Calculated properties

LAK ΔSCF on r2SCAN geometries gives an In atom (with a share of the trapped electrons; neighbours O at 2.15, 2.23 and 2.40 Å; nearest metal Zn at 2.63 Å; 3.1 Å from the defect) at interstitial H (charge -1; as a hydroxyl; nearest metals Zn at 2.4 Å, Zn at 2.5 Å, Zn at 2.6 Å, In at 3.1 Å and Ga at 3.3 Å) in low-density a-InGaZnO4 (ρ = 5.24 g/cm³) (remark: not checked against measurements; a learned potential made the glass; metals trap two of the electrons, and in HSE06 such forms are almost never as stable as charge +1; includes a lasting rearrangement of the glass; without the cell's charged background, about 0.2 eV higher per unit of positive charge) a core-electron binding energy shift ΔCEBE of In 3d from the In mean in the defect-free film of -0.04 eV.
r2SCAN ΔSCF predicts that an In atom (with a share of the trapped electrons; neighbours O at 2.16, 2.17, 2.26 and 2.28 Å; nearest metal In at 2.93 Å; 3.53 Å from the defect) at interstitial H (charge -1; as a hydroxyl; nearest metals In at 2.6 Å, In at 2.7 Å, In at 3.0 Å, In at 3.2 Å and In at 3.2 Å) in amorphous In2O3 (a-In2O3) (remark: not checked against measurements; a learned potential made the glass; it may ionize in a larger cell; metals trap two of the electrons, and in HSE06 such forms are almost never as stable as charge +1; includes a lasting rearrangement of the glass; without the cell's charged background, about 0.2 eV higher per unit of positive charge) has a core-electron binding energy shift ΔCEBE of In 3d from the In mean in the defect-free film of -0.22 eV.